Task: estimate the DD-r2SCAN result for Al on N's site in wurtzite AlN (P63mc) (in its lowest form at each charge) (remark: not checked against measurements).
Answer: lowest principal value of the force dipole tensor at defect charge q = 0 (positive when it dilates the crystal) 25.0 eV, second-largest principal component of the elastic dipole tensor for charge state 0 (positive if the defect expands the lattice) 25.0 eV and highest principal component of the elastic dipole tensor, P_max (charge state 0, positive for expansion of the host) 31.6 eV

Q: What does HSE06 give for a nearest-neighbor F_O–N_O pair in θ-alumina (most stable geometry for each charge state) (remark: a charge isn't stable at this strain; not checked against measurements)?
A: The thermodynamic transition level ε(0/-2) relative to the valence band maximum under +2% biaxial strain in the (001) plane is 6.362 eV.

Task: estimate the ωB97M-V/SMD//B3LYP-D4 result for the aqueous oxidation of the Ge-Si bond of Ge(OSiH3)(SiH3)2-SiH3 (a cluster model of SiGe under its native oxide) by H2O2 (3 further explicit waters, etchant at 1 mol/L, an alternative to the lowest path found, multistep oxidation) (remark: this method missed its lab check; ωB97M-V's barriers for Ge and SiGe are far above those from measured etch rates).
Answer: effective activation Gibbs energy at 25 °C (maximum rise above the lowest preceding minimum, reactants included) 105.0 kJ mol⁻¹

Task: estimate the LAK + Boltzmann transport with a constant mean free path result for AgMo6S8 Chevrel phase (r²SCAN geometry) (remark: not checked against measurements).
Answer: transverse orbital magnetoresistance ratio averaged over three axes for field times mean free path of 100 T nm 2.4 %, transverse orbital magnetoresistance ratio averaged over three axes for field times mean free path of 1000 T nm 47 %, longitudinal orbital magnetoresistance Δρ/ρ at Bℓ = 100 T nm, averaged over three axes 1.5 % and longitudinal orbital magnetoresistance Δρ/ρ at Bℓ = 1000 T nm, averaged over three axes 27 %

Task: estimate the r2SCAN with semicore states result for an O atom (bonded to 4 In at 2.10 to 2.40 Å) in amorphous In-Ga-Zn oxide (In:Ga:Zn = 4:1:1) (defect-free, quenched sample 3) (remark: such values missed their lab check; a learned potential made the glass; the sign means little, as η is near 1).
Answer: ¹⁷O quadrupolar coupling constant C_Q -2.92 MHz

Q: What does r2SCAN+rVV10 give for wurtzite GaN with Ge on 18.8% of the cation sites and compensating vacancies on 6.25% of the cation sites (stress-free, one quasi-random Ga36Ge9N48 cell, uniform polarization reversal through the layered hexagonal structure)?
A: The cell volume per cation at the saddle point is 21.88 Å³, the ratio of lattice constants c/a at the transition state is 1.432 and the computed E_gap (at the transition state) is 1.56 eV.

Task: estimate the HSE06 on r2SCAN geometries result for an O vacancy (charge +1; the missing O was bonded to 2 Ga and 2 Zn; nearest metals Ga at 1.9 Å, Zn at 2.4 Å, Zn at 2.4 Å, Ga at 2.7 Å and Ga at 3.5 Å) in amorphous In-Ga-Zn oxide (In:Ga:Zn = 1:3:6) (remark: not checked against measurements; a learned potential made the glass; this form is never the stable one in HSE06).
Answer: standard deviation σ of the entire In, Ga and H hyperfine pattern in ESR 101.4 mT, standard deviation of the full EPR spectrum due to In, Ga and H hyperfine splittings excluding the largest-contributing nucleus 2.5 mT and fractional spin participation ratio in a supercell of approximately 150 atoms 0.030

Task: estimate the r2SCAN on r2SCAN+rVV10 geometries result for a Hf atom (in Br3Hf; bonded to 3 Br, and to Si of the surface) of the adsorbed product of the step Si-H* + HfBr4 → Si-HfBr3* + HBr on hydrogen-passivated Si(100)-2×1 surface with a single H on every dimer atom (at a coverage of 0.85/nm²) (remark: the product may have lower forms; less sure, as electrons probably drifted into a level that the hole pulls down).
Answer: atoms-in-molecules (AIM) charge on Hf with the core vacancy present and its charge counted 1.65 e and adsorbate Bader electron gain in the core-hole state (overstates charge transfer) 0.70

Task: estimate the B3LYP-D4/C-PCM result for the fifth transition state in the aqueous cleavage of the Si-O bond of Si(OH)F2-OSiH3 (a cluster model of SiO2) by F⁻ (6 further explicit waters, etchant at 1 mol/L, associative path; at this point: Si-O breaks).
Answer: silicon–oxygen separation along the bond to the leaving group 2.479 Å and absolute value of the imaginary frequency 70 1/cm

Q: What does HSE06 give for the nitrogen-on-oxygen substitutional defect in InGaZnO4 (amorphous, 270 K/ps cooling) (site average) (remark: a learned potential made the glass; not checked against measurements, and a related check on crystals missed)?
A: The (-1/+1) charge transition level above the VBM is 1.60 eV.

Task: estimate the r2SCAN ΔSCF on r2SCAN+rVV10 geometries result for a surface Hf atom (bonded to 6 O, and to Cl of the adsorbate; 1.8 Å below the adsorbate-free surface's top heavy atom; one of 2 alike) beside intact adsorbed Si(nPr)Cl3 on (-111)-oriented monoclinic HfO2 after surface hydroxylation (2.3 × 10¹⁴ terminal and 2.3 × 10¹⁴ bridging OH groups/cm²) (at a coverage of 0.76/nm²) (remark: its lab check passed, but had no case like this; its calibration, in a metal, may not carry over; at best metastable, as a reacted form is lower; less sure for a transition metal in a compound).
Answer: Hf 4f7/2 core ionization energy (relative to the vacuum level of the surface with no adsorbate, calibrated using one experimental peak) 21.39 eV

Q: What does r2SCAN+rVV10 give for a short-circuited Pt(001)/PbTiO3(001)/Pt(001) capacitor with a tetragonal P4mm film (17 cation planes thick, ending in PbO, fcc Pt strained to fit the film, abrupt single-domain model, with La in place of all the outermost cations at its top interface, polarized toward the top interface, planes counted from the interface that the polarization points away from) (remark: not checked against measurements)?
A: The out-of-plane polar shift between the cation and anion sublattices at cation layer 7 is 0.26 Å, the out-of-plane polar shift between the cation and anion sublattices at cation layer 8 is 0.21 Å, the out-of-plane polar shift between the cation and anion sublattices at cation layer 9 is 0.26 Å, the out-of-plane polar shift between the cation and anion sublattices at cation layer 10 is 0.21 Å, the out-of-plane polar shift between the cation and anion sublattices at cation layer 11 is 0.26 Å and the out-of-plane polar shift between the cation and anion sublattices at cation layer 12 is 0.21 Å.

Q: What does HSE06-D3(BJ)//r2SCAN+rVV10 give for the reaction Hf(acac)* + F* + Hacac(g) → Hf(acac)2* + HF(g) at a top Hf atom (originally bonded to 6 F) on HfF4(100) slab (in-plane supercell area: 1.52 nm2) (remark: not checked against measurements; a state may be metastable)?
A: The reaction energy of the ligand uptake step is -0.13 eV.

Task: estimate the PBEsol on r2SCAN geometries result for Cu_Zn at the (0001) I1 stacking fault in hexagonal zinc oxide (P6_3mc) (charge state -1) (remark: not checked against measurements; the charge may not stay on the guest).
Answer: dopant segregation energy at the site closest to the fault plane, taken from the side of the polar fault with the lower dopant energy, negative values meaning segregation is favored 0.032 eV and dopant segregation energy at the most favorable site near the fault, taken from the side of the polar fault with the lower dopant energy, negative values meaning segregation is favored -0.013 eV

Q: What does transition-state theory on optB88-vdW//r2SCAN+rVV10 give for the reaction O-H* + SiH3Cl → O-SiH2Cl* + H2 on a-SiO2 slab with 4.1 surface OH per nm² (in-plane cell area 1.45 nm², pressure of the gas 10 Pa) (remark: r2SCAN+rVV10 missed its lab check on sticking probabilities; one patch of a glass that a learned potential made; the slab has a lower form; with estimated vibrations)?
A: The log10 of the net rate per site in s⁻¹ at 150 °C, for this reaction in the absence of competing ones is -7.4, the log10 of the net rate per site in s⁻¹ at 250 °C, for this reaction in the absence of competing ones is -5.9, the log10 of the net rate per site in s⁻¹ at 350 °C, for this reaction in the absence of competing ones is -4.8 and the log10 of the net rate per site in s⁻¹ at 450 °C, for this reaction in the absence of competing ones is -4.1.

Q: What does B2GP-PLYP-D3(BJ)//ωB97X-D3(BJ) give for the gas-phase dissociative electron attachment e⁻ + SiMe2(NiPr2) → SiMe2⁻ + NiPr2 (remark: not checked against measurements)?
A: The thermochemical reaction threshold ΔE(0 K) is 2.44 eV.

Task: estimate the ωB97M-V//ωB97X-D3(BJ) result for the product complex for the gas-phase protonolysis reaction Ir(CH2CHCH2)(CO)3 + HCl → IrCl(CO)3 + CH3CHCH2 (singlet state) (remark: not checked against measurements).
Answer: enthalpy relative to the separated reactants at 298 K -94.9 kJ mol⁻¹

Q: What does LDA give for wurtzite GaN with Sc on 45.8% of the cation sites (stress-free, one quasi-random Ga26Sc22N48 cell, uniform polarization reversal through the layered hexagonal structure)?
A: The Psp (half the switching charge along c) is 108.4 μC/cm2.

Task: estimate the LAK on r2SCAN geometries result for an O atom (bonded to 4 In at 2.12 to 2.37 Å) in amorphous In-Ga-Zn-O (In:Ga:Zn = 10:1:1) (sample 1, generated by quenching, no defect introduced) (remark: such values missed their lab check; a learned potential made the glass).
Answer: ¹⁷O quadrupolar coupling constant C_Q 2.44 MHz

Task: estimate the PBE0-D3(BJ) result for the gas-phase reaction BHEt2 → BEt2 + H.
Answer: B-H bond distance to the departing ligand in the reactant complex 1.205 Å, total Wiberg-Mayer bond order to the leaving ligand 0.96, relaxed force constant of the cleaved bond, before cleavage 352 N/m, total Bader charge of the departing ligand in the reactant complex -0.64 e and electronic bond dissociation energy without fragment relaxation 439 kJ mol⁻¹

Q: What does HSE06 on r2SCAN geometries give for an O atom (bonded to 2 In and 1 Ga; 3.68 Å from the defect) at interstitial H (charge +1; as a hydroxyl; nearest metals Ga at 2.4 Å, Ga at 2.6 Å, In at 2.6 Å, Ga at 2.8 Å and Ga at 2.9 Å) in amorphous In-Ga-Zn-O (In:Ga:Zn = 1:4:1) (remark: such values missed their lab check; a learned potential made the glass; includes a lasting rearrangement of the glass)?
A: The ¹⁷O quadrupolar coupling constant C_Q is 5.17 MHz.

Task: estimate the binary-encounter-Bethe (BEB) theory on Hartree-Fock orbitals with an ωB97M-V threshold result for gaseous SiH2(C2H4) (name: (ethylene)dihydridosilicon) (remark: not checked against measurements).
Answer: total ionisation cross section σ_ion for 10 eV electrons 0.135 Å², total ionisation cross section σ_ion for 12 eV electrons 0.587 Å², total ionisation cross section σ_ion for 15 eV electrons 1.64 Å², total ionisation cross section σ_ion for 20 eV electrons 3.76 Å², total ionisation cross section σ_ion for 30 eV electrons 6.83 Å² and total ionisation cross section σ_ion for 50 eV electrons 9.07 Å²

Task: estimate the r2SCAN+rVV10//rev-vdW-DF2 result for the reaction MoF2* + H* → MoF* + HF* on Mo(321) (remark: this method puts whole depositions too far uphill).
Answer: surface reaction energy ΔE, each adsorbate in its own cell 1.70 eV

Task: estimate the TASK result for an N dangling bond (backed by three Ga) near the interface of Al2O3 on GaN(0001) (1.3 Å into the GaN from interface 2, the N face, (000-1), of GaN against Al2O3) (remark: one site in one model; the same calculation in HSE06 failed its lab check on Si and SiC).
Answer: Fermi level position above the GaN VBM where the stable charge state changes between 0 and -1 0.95 eV